Calculated properties

Calculations on Ni7PtCu [Fmm2] with SevenNet-l3i5 (machine-learned potential) yield a shear modulus (Hill average) of 74.72 GPa, a Young's modulus (Hill average) of 199.8 GPa, a highest zone-centre vibration of the computed cell of 276.7 cm⁻¹, an energy of mixing from Ni8Cu and Pt8Cu in the I4/mmm structure of -32.81 meV/atom, a Poisson's ratio (Hill average) of 0.337 and a longitudinal speed of sound in a polycrystal of 5.311 km/s. With DFT (PBEsol), we obtain for a neutral V vacancy in TaNb2VN4 [P-6m2] (32-atom cell, from the pure elements) a formation energy of 4.3 eV. With optPBE-vdW, we obtain for a neutral As interstitial in Ga9NAs8 [P31m] (36-atom cell) (remark: doubtful: the moment doesn't fit the electron count, so bands are partly filled on this k-mesh) a theoretical gap between filled and empty levels of 0.000 eV. With N12, we obtain for the (112̄0) face of ZnAlAsS [R3m, no. 160] (7.8 Å film) (remark: doubtful: it includes the strain energy of another functional's geometry) a surface energy of 0.5 J/m². Calculations on Pb substituting for Ni in B20 NiSi [P2₁3, no. 198] (25% Pb) with DFT (r2SCAN) yield a mean distance from the doped site to its 7 nearest neighbours of 3.098 Å and a change in volume per atom of 38.98 %. With DFT (PBEsol), we obtain for AgAuHg₂S₂ [P1̄, no. 2] a volume of 23 Å³ per atom. With SCAN, we obtain for Au substituting for W in 2H-WS₂ [P6₃/mmc, no. 194] (1 in 8) (remark: doubtful) a net spin moment of the cell of 1.028 μB. With r2SCAN+D3(BJ)-ATM, we obtain for CdSnO₃ [Pnma, no. 62] a volume of 12 Å³ per atom. Calculations on a slab cut parallel to the (101̄1) plane of Ti₃In₂ (about 8 Å thick ({411} on the underlying cubic axes)) with DFT-LDA yield a work function of 4.3 eV. Calculations on the (110) face of MoRu₃Al₂ [P4/mmm, no. 123] (6.3 Å film) with PET-OMAD-S (machine-learned potential) yield a surface energy of 2.5 J/m². With vdW-DF-C09, we obtain for PdNiAuIn₂ [P3m1, no. 156] a density of states within about 0.2 eV of the Fermi level of 0.485 states/eV per atom. With DFT (PBEsol), we obtain for the neutral Co vacancy in CaCoGa₄ [Pmma, no. 51] (24-atom cell) a density of states within about 0.4 eV of the Fermi level of 0.330 states/eV per atom. With optB88-vdW, we obtain for the (001) face of HfTaGe [P4/nmm, no. 129] (7.4 Å film) a density of states within about 0.2 eV of the Fermi level of 1.409 states/eV per atom. With DFT (r2SCAN), we obtain for Ba substituting for Sr in SrPd₂Ga₅ [Immm, no. 71] (1 in 4) a density of states within about 0.4 eV of the Fermi level of 0.301 states/eV per atom. With DFT (r2SCAN), we obtain for Fe₃ZnAl₄ [P4/mmm, no. 123] (remark: doubtful) a lattice constant a of 4.042 Å and a lattice constant c of 6.273 Å. With DFT-LDA, we obtain for the (101̄1) face of CaO [P6₃/mmc, no. 194] (8.3 Å film) (remark: doubtful: it includes the strain energy of another functional's geometry) a surface energy of 1.3 J/m². Experiment gives CaO (Fm-3m) a mean surface energy of 1.31 J/m² (298 K, surface enthalpy). Calculations on CaTi₂O₄ [Cmcm, no. 63] with hybrid DFT (HSE06) yield a density of states within about 0.4 eV of the Fermi level of 0.060 states/eV per atom. Calculations on Zn substituting for Ge in rutile GeO2 [P42/mnm] (1 in 16) with DFT (r2SCAN) (remark: doubtful: the moment doesn't fit the electron count, so bands are partly filled on this k-mesh) yield a net spin moment of the cell of 1.142 μB and a largest spin moment on one atom of 0.200 μB. With DFT (r2SCAN), we obtain for Cu substituting for Co in TaCo₃ [P6₃/mmc, no. 194] (1 in 18) a lattice constant a of 5.127 Å, a lattice constant c of 4.125 Å, a mean distance from the doped site to its 12 nearest neighbours of 2.561 Å and a change in volume per atom of 0.527 %. With rVV10, we obtain for a neutral H interstitial in TiHfTaSe6 [P3m1] (36-atom cell, from the pure elements) a formation energy of 0.7 eV. With DFT (PBEsol), we obtain for the (010) face of PdZn₅ [Amm2, no. 38] (8.4 Å film) a surface energy of 1.1 J/m². Calculations on Zn substituting for Al in SrAlNbO₅ [C2/c, no. 15] (1 in 4) with RS-DDH yield a theoretical widest gap near the Fermi level of 3.688 eV, a theoretical gap between filled and empty levels of 1.058 eV, a net spin moment of the cell of 1 μB and a largest spin moment on one atom of 0.334 μB. Calculations on the (010) surface of ScSbTe3 [Pnma] (8.4 Å film) with hybrid DFT (HSE06) yield an electron affinity of 4.0 eV. Calculations on a (001) film of NiAu2 (about 13 Å thick, with Cu for the outermost Au) with DFT (r2SCAN) yield a density of states within about 0.2 eV of the Fermi level of 0.612 states/eV per atom, a spin polarisation near the Fermi level of -51.01 % and a largest spin moment on one atom of 0.689 μB.